amorphous In-Ga-Zn oxide (In:Ga:Zn = 2:1:2), O atom (bonded to 1 In and 3 Zn; 2.37 Å from the defect) at an O vacancy (charge +2; the missing O was bonded to 2 In and 2 Zn; nearest metals Zn at 1.8 Å, In at 2.3 Å, Zn at 2.9 Å, In at 2.9 Å and Zn at 3.2 Å); DFT-r2SCAN (remark: such values missed their lab check; a learned potential made the glass); ¹⁷O quadrupole coupling constant (C_Q): -2.01 MHz; quadrupolar asymmetry: 0.63
amorphous InGaZnO4 of low density (4.75 g/cm³), O atom (bonded to 2 In and 1 Ga; 3.24 Å from the defect) at interstitial H (charge -1; as a hydroxyl; nearest metals Zn at 2.3 Å, Ga at 2.3 Å, In at 2.6 Å, In at 2.8 Å and In at 2.8 Å); HSE06 on r²SCAN geometries (remark: such values missed their lab check; a learned potential made the glass; it may ionize in a larger cell; metals trap two of the electrons, and in HSE06 such forms are almost never as stable as charge +1; includes a lasting rearrangement of the glass); ¹⁷O quadrupole coupling constant (C_Q): 5.00 MHz
amorphous ternary oxide containing gallium and zinc in a mole ratio of 1 to 2, O atom (bonded to 1 Ga and 3 Zn; 2.71 Å from the defect) at interstitial H (charge +1; as a hydroxyl; nearest metals Zn at 2.3 Å, Zn at 2.4 Å, Ga at 2.5 Å, Zn at 2.5 Å and Zn at 2.6 Å); HSE06 on r²SCAN geometries (remark: such values missed their lab check; a learned potential made the glass); ¹⁷O quadrupole coupling constant (C_Q): 2.37 MHz
amorphous Ga2O3 (a-Ga2O3), O atom (bonded to 3 Ga; 3.18 Å from the defect) at interstitial H (charge -1; as H on metal; nearest metals Ga at 1.5 Å, Ga at 3.0 Å, Ga at 3.1 Å, Ga at 3.1 Å and Ga at 3.2 Å); HSE06 on r²SCAN geometries (remark: such values missed their lab check; a learned potential made the glass; usually not the lowest form at this charge); ¹⁷O quadrupole coupling constant (C_Q): 4.71 MHz
amorphous In-Ga-Zn oxide (In:Ga:Zn = 4:1:1), O atom (bonded to 3 In; 4.00 Å from the defect) at interstitial H (charge -1; as H on metal; nearest metals In at 1.8 Å, In at 1.9 Å, Zn at 3.1 Å, In at 3.3 Å and Ga at 3.3 Å); DFT-r2SCAN (remark: such values missed their lab check; a learned potential made the glass; usually not the lowest form at this charge); ¹⁷O quadrupole coupling constant (C_Q): 3.81 MHz; quadrupolar asymmetry: 0.71
amorphous In-Ga-Zn oxide (In:Ga:Zn = 3:1:2), O atom (bonded to 3 In and 1 Zn; 3.04 Å from the defect) at interstitial H (charge -1; as a hydroxyl; nearest metals Ga at 2.3 Å, In at 2.7 Å, In at 2.7 Å, Zn at 3.1 Å and In at 3.2 Å); HSE06 on r²SCAN geometries (remark: such values missed their lab check; a learned potential made the glass; metals trap two of the electrons, and in HSE06 such forms are almost never as stable as charge +1; includes a lasting rearrangement of the glass); ¹⁷O quadrupole coupling constant (C_Q): 2.13 MHz
amorphous indium gallium zinc oxide with an atomic ratio of In:Ga:Zn = 1:2:1, O atom (bonded to 1 In and 2 Zn at 1.90 to 2.05 Å), quenched, defect-free, sample ID 1; LAK on r²SCAN geometries (remark: such values missed their lab check; a learned potential made the glass); ¹⁷O quadrupole coupling constant (C_Q): 3.48 MHz
amorphous indium gallium zinc oxide with an atomic ratio of In:Ga:Zn = 2:1:1, O atom (bonded to 3 In and 1 Zn; 3.56 Å from the defect) at an O vacancy holding one H (charge +1; as H on metal; the missing O was bonded to 2 In and 2 Zn; nearest metals Zn at 2.0 Å, In at 2.2 Å, In at 2.2 Å, Zn at 2.5 Å and Zn at 3.5 Å); LAK on r²SCAN geometries (remark: such values missed their lab check; a learned potential made the glass); ¹⁷O quadrupole coupling constant (C_Q): -2.83 MHz
amorphous ternary oxide containing indium and gallium in a mole ratio of 1 to 5, O atom (bonded to 3 Ga; 2.91 Å from the defect) at an O vacancy holding two H (charge 0; as two H on metals; the missing O was bonded to 3 Ga; nearest metals Ga at 2.0 Å, Ga at 2.0 Å, Ga at 2.5 Å, Ga at 3.2 Å and Ga at 3.6 Å); DFT-r2SCAN (remark: such values missed their lab check; a learned potential made the glass); ¹⁷O quadrupole coupling constant (C_Q): 4.76 MHz; quadrupolar asymmetry: 0.66
amorphous indium gallium zinc oxide with an atomic ratio of In:Ga:Zn = 2:1:3, O atom (bonded to 2 In and 1 Zn; 3.88 Å from the defect) at interstitial H (charge -1; as a hydroxyl; nearest metals Zn at 2.3 Å, Zn at 2.4 Å, Zn at 2.5 Å, In at 2.5 Å and Zn at 2.7 Å); HSE06 on r²SCAN geometries (remark: such values missed their lab check; a learned potential made the glass; it may ionize in a larger cell; metals trap two of the electrons, and in HSE06 such forms are almost never as stable as charge +1; includes a lasting rearrangement of the glass); ¹⁷O quadrupole coupling constant (C_Q): 5.83 MHz
amorphous In-Ga-Zn oxide (In:Ga:Zn = 4:2:3), O atom (bonded to 4 In; 3.58 Å from the defect) at an O vacancy holding one H (charge +1; as H on metal; the missing O was bonded to 1 In, 1 Ga and 1 Zn; nearest metals Ga at 2.0 Å, Zn at 2.0 Å, In at 2.2 Å, In at 3.2 Å and In at 3.3 Å); DFT-r2SCAN (remark: such values missed their lab check; a learned potential made the glass; includes a lasting rearrangement of the glass); ¹⁷O quadrupole coupling constant (C_Q): 1.87 MHz; quadrupolar asymmetry: 0.22
amorphous indium gallium zinc oxide with an atomic ratio of In:Ga:Zn = 1:3:6, O atom (bonded to 1 In and 2 Zn; 2.85 Å from the defect) at interstitial H (charge -1; as H on metal; nearest metals Zn at 1.7 Å, In at 1.8 Å, In at 2.7 Å, Zn at 3.3 Å and In at 3.4 Å); HSE06 on r²SCAN geometries (remark: such values missed their lab check; a learned potential made the glass; usually not the lowest form at this charge); ¹⁷O quadrupole coupling constant (C_Q): 5.63 MHz
amorphous In-Ga-Zn oxide (In:Ga:Zn = 1:4:1), O atom (neighbours Ga at 1.83 Å (which has 4 O), Ga at 1.87 Å (4 O), Ga at 2.02 Å (6 O); 3.39 Å from the defect) at an O vacancy (charge +2; the missing O was bonded to 1 In and 2 Ga; nearest metals Ga at 2.6 Å, In at 2.7 Å, Ga at 3.1 Å, Ga at 3.3 Å and Zn at 3.4 Å); HSE06 on r²SCAN geometries (remark: such values missed their lab check; a learned potential made the glass; includes a lasting rearrangement of the glass; the sign means little, as η is near 1); ¹⁷O quadrupole coupling constant (C_Q): -3.63 MHz; quadrupolar asymmetry: 0.91
amorphous indium gallium zinc oxide with an atomic ratio of In:Ga:Zn = 2:2:1, O atom (bonded to 2 Ga and 1 Zn; 2.48 Å from the defect) at interstitial H (charge -1; as a hydroxyl; nearest metals Ga at 2.3 Å, In at 2.4 Å, In at 2.4 Å, Zn at 2.5 Å and Ga at 2.5 Å); HSE06 on r²SCAN geometries (remark: such values missed their lab check; a learned potential made the glass; it may ionize in a larger cell; metals trap two of the electrons, and in HSE06 such forms are almost never as stable as charge +1); ¹⁷O quadrupole coupling constant (C_Q): 5.61 MHz
amorphous ternary oxide containing indium and zinc in a mole ratio of 1 to 3, O atom (bonded to 2 In and 2 Zn; 3.36 Å from the defect) at an O vacancy (charge 0; the missing O was bonded to 4 Zn; nearest metals Zn at 1.5 Å, Zn at 1.9 Å, Zn at 2.2 Å, Zn at 2.3 Å and Zn at 3.3 Å); HSE06 on r²SCAN geometries (remark: such values missed their lab check; a learned potential made the glass; includes a lasting rearrangement of the glass); ¹⁷O quadrupole coupling constant (C_Q): 2.62 MHz
amorphous ternary oxide containing indium and zinc in a mole ratio of 5 to 1, O atom (bonded to 4 In at 2.18 to 2.26 Å), quenched, defect-free, sample ID 1; HSE06 on r²SCAN geometries (remark: such values missed their lab check; a learned potential made the glass); ¹⁷O quadrupole coupling constant (C_Q): 1.70 MHz
amorphous ternary oxide containing gallium and zinc in a mole ratio of 1 to 1, O atom (bonded to 2 Ga and 1 Zn at 1.82 to 1.96 Å), quenched, defect-free, sample ID 2; r²SCAN with semicore states (remark: such values missed their lab check; a learned potential made the glass); ¹⁷O quadrupole coupling constant (C_Q): 5.02 MHz
amorphous In-Ga oxide (In:Ga = 1:2), O atom (bonded to 1 In and 2 Ga at 1.80 to 2.13 Å), defect-free, quenched sample 2; r²SCAN with semicore states (remark: such values missed their lab check; a learned potential made the glass); ¹⁷O quadrupole coupling constant (C_Q): 5.95 MHz
amorphous indium gallium zinc oxide with an atomic ratio of In:Ga:Zn = 5:1:3, O atom (bonded to 4 In at 2.18 to 2.33 Å), quenched, defect-free, sample ID 4; r²SCAN with semicore states (remark: such values missed their lab check; a learned potential made the glass); ¹⁷O quadrupole coupling constant (C_Q): 2.14 MHz
amorphous In-Ga oxide (In:Ga = 3:1), O atom (of a hydroxyl; neighbours In at 2.10 Å (which has 4 O), In at 2.21 Å (6 O); H at 0.983 Å; 0.98 Å from the defect) at interstitial H (charge -1; as a hydroxyl; nearest metals In at 2.6 Å, In at 2.8 Å, In at 2.8 Å, In at 2.9 Å and Ga at 3.0 Å); DFT-r2SCAN (remark: such values missed their lab check; a learned potential made the glass; the structure isn't a minimum in HSE06; it may ionize in a larger cell; metals trap two of the electrons, and in HSE06 such forms are almost never as stable as charge +1; includes a lasting rearrangement of the glass; the sign means little, as η is near 1); ¹⁷O quadrupole coupling constant (C_Q): -5.29 MHz; quadrupolar asymmetry: 0.94
amorphous In2O3 (a-In2O3), O atom (bonded to 4 In at 2.10 to 2.21 Å) (the higher in coupling of 2 such), quenched, defect-free, sample ID 4; HSE06 on r²SCAN geometries (remark: such values missed their lab check; a learned potential made the glass); ¹⁷O quadrupole coupling constant (C_Q): -1.35 MHz
amorphous In-Ga-Zn oxide (In:Ga:Zn = 1:3:2), O atom (bonded to 1 In and 3 Zn; 3.35 Å from the defect) at an O vacancy (charge 0; the missing O was bonded to 2 Ga and 1 Zn; nearest metals Ga at 1.6 Å, Ga at 1.7 Å, Zn at 1.8 Å, Ga at 3.7 Å and Zn at 3.9 Å); DFT-r2SCAN (remark: such values missed their lab check; a learned potential made the glass; the sign means little, as η is near 1); ¹⁷O quadrupole coupling constant (C_Q): -2.58 MHz; quadrupolar asymmetry: 0.98